DFT results

Q: What does r²SCAN+rVV10 give for the reaction Si-F + HBr → Si-Br + HF of one molecule with one Si-F bond in fluorine-doped silicate glass (SiOF) with 7 at% F (Si36F8O68 supercell) (lowest found in a search over such bonds) (remark: barely checked against measurements; the glass is a bond-switching model; probably about 0.2 eV too low, to judge by coupled cluster on molecules)?
A: The transition-state energy (relative to the free gas and the empty glass) is 1.39 eV.